Simulation summary

Compound & System & Theory & Zr 5s AO contribution to the excess-electron MO (optimized anion) [%] & Zr 4d AO contribution to the excess-electron MO (optimized anion) [%] & Fraction of the relaxed anion's excess-electron orbital outside the occupied free-atom shells [%] & r.m.s. radius of the attached electron's orbital in the geometry-optimised anion [Å] \\
\hline
gaseous ZrMeF & name: fluoro(methyl)zirconium & ωB97M-V//ωB97X-D3(BJ) & 65 & 22 & 11 & 2.6 \\